Computed values

RuIrCu2Zn4 (Amm2) / r2SCAN / net magnetization: 0.0 Bohr magnetons per atom
vanadium oxyhydroxide (Pca2_1) / r2SCAN+rVV10 / net magnetization: 0.5 Bohr magnetons per atom
sodium indate (R-3m) / r2SCANh / net magnetization: 0.0 Bohr magnetons per atom
WOs2Si (Pnma) / PBE / net magnetization: 0.0 Bohr magnetons per atom
V4Mg5O9 (Immm) / r2SCAN / net magnetization: 0.0 Bohr magnetons per atom
CrMnCa2O6 (C2/m) / r2SCAN+U / net magnetization: 0.0 Bohr magnetons per atom
beta-cristobalite aluminium phosphate / r2SCAN / net magnetization: 0.0 Bohr magnetons per atom
ReCrK2O6 (R3) / r2SCAN+U / net magnetization: 0.0 Bohr magnetons per atom